Calculated properties

NaCa$_2$Al$_2$(PO$_4$)$_2$(OH)F$_4$·2H$_2$O [P2$_1$/m] | r2SCAN | band gap pressure coefficient: 82.5 meV/GPa | theoretical change in band gap per unit volumetric strain: -6.76 eV | theoretical logarithmic volume derivative of the minimum direct bandgap: -6.76 eV | bulk modulus (K): 82.0 GPa
Sr2AgSb [Fm-3m] | r²SCAN shifted to the HSE06 gap+SOC | optical absorption coefficient for vertical transitions at a wavelength of 589 nm: 27 per μm | ideal PCE at 0.5 μm absorber thickness (direct transitions only): 3.8 %
UCo$_4$Sn [F$\bar{4}$3m] | r2SCAN | Bader partial charge averaged over U sites: 1.15 e | Bader partial charge averaged over Co sites: -0.28 e | Bader partial charge averaged over Sn sites: -0.01 e
MgInGaSe$_4$ [I$\bar{4}$] | r²SCAN+rVV10 | main component V$_{zz}$ of the EFG tensor at Se: -20.4 ×10²¹ V/m² | (V$_{xx}$ − V$_{yy}$)/V$_{zz}$ at the Se site: 0.71
PrPm$_5$N$_6$ [C2/m] | r2SCAN | NN Pm–N separation: 2.53 Å | NN Pr–N separation: 2.58 Å
La$_3$SnN [P6$_3$/mmc] | r²SCAN+rVV10 | CIELAB lightness L*: 68 | CIELAB a*: 1 | yellowness (b*): 0.00 | CIELAB chroma C*: 1
CaMnMo$_2$O$_8$ [I$\bar{4}$m2] | r²SCAN+U | hole effective mass in the ab plane: 3.4 m₀ | m$_h$* along c: 13 m₀
YZr2Cu [Immm] | r2SCAN | ratio of absorption cross-section to particle volume for a small sphere suspended in water at wavelengths of 400 to 700 nm: 17 μm²/μm³ | ratio of absorption cross-section to particle volume for a small sphere suspended in water at wavelengths of 700 to 1350 nm: 4.9 μm²/μm³